{"formula": "CoAl(100) [Pm-3m] on 4H SiC(10-10)", "xc": "r2SCAN+rVV10", "remark": "this method failed a lab check: work of separation", "work of separation [J m⁻²]": 4.27}
{"formula": "SnSe2(0001) [P-3m1]/MoS2(0001) [P6_3/mmc] heterojunction", "xc": "r2SCAN+rVV10 with HSE06 band edges", "hole barrier from SnSe2 into MoS2 [eV]": -0.601, "electron barrier from MoS2 into SnSe2 [eV]": -0.779}
{"formula": "NaLuS2(10-14) [R-3m] on SrS(100) [Fm-3m]", "xc": "r2SCAN+rVV10", "work of separation [J m⁻²]": 0.413, "minimum distance across the interface d_min [angstrom]": 2.86, "interfacial dipole [eV]": 0.345}
{"formula": "CaGe2O5(010) [P-1]/Ta2O5(110) [C2/c] heterojunction, coincidence cell 2", "xc": "r2SCAN+rVV10 with HSE06 band edges", "hole barrier from CaGe2O5 into Ta2O5 [eV]": 0.0303, "electron barrier from Ta2O5 into CaGe2O5 [eV]": 0.0136}
{"formula": "LaGa2Al2(116)", "sg": "I4/mmm, no. 139", "xc": "r2SCAN", "surface energy γ [J m⁻²]": 0.91}
{"formula": "Al0.1875Ga0.8125Sb/InAs0.875P0.125 grown on In0.625Ga0.375As(001)", "xc": "HSE06+SOC", "electron barrier from Al0.1875Ga0.8125Sb into InAs0.875P0.125 [eV]": -1.03, "hole barrier from Al0.1875Ga0.8125Sb into InAs0.875P0.125 [eV]": 0.661, "calculated energy gap of Al0.1875Ga0.8125Sb [eV]": 0.805, "calculated energy gap of InAs0.875P0.125 [eV]": 0.441}
{"formula": "As2SO6(001) [P2_12_12] on SnO2(101) [P4_2/mnm]", "xc": "r2SCAN+rVV10", "work of separation [J m⁻²]": 0.707, "minimum distance across the interface d_min [angstrom]": 1.93, "interfacial dipole [eV]": 0.174}
{"formula": "Mo3Ge(100) [Pm-3n] on TiC(100) [Fm-3m]", "xc": "r2SCAN+rVV10", "work of separation [J m⁻²]": 2.98, "minimum distance across the interface d_min [angstrom]": 2.01, "contact potential difference Φ(Mo3Ge) − Φ(TiC) [eV]": -0.564}
{"formula": "Os(0001) [P6_3/mmc] on AlInAs2(100) [P-4m2] [zincblende (110)], coincidence cell 2", "xc": "r2SCAN+rVV10", "minimum distance across the interface d_min [angstrom]": 2.42, "interfacial dipole [eV]": 0.538}
{"formula": "La2O3(0001) [P-3m1]/CuInS2(101) [I-42d] heterojunction", "xc": "r2SCAN+rVV10 with HSE06 band edges", "hole barrier from La2O3 into CuInS2 [eV]": -1.67, "electron barrier from CuInS2 into La2O3 [eV]": 2.42}
{"formula": "NiSb gate on a-HfO2", "xc": "r2SCAN", "remark": "a learned potential made the glass; this method failed a lab check: effective work function on HfO₂", "effective workfunction Φ_eff [eV]": 4.81}
{"formula": "R-3m Pt3Te4(0001) on Pm-3m BaSnO3(100)", "xc": "r2SCAN+rVV10", "remark": "this method failed a lab check: work of separation", "work of separation [J m⁻²]": 0.542}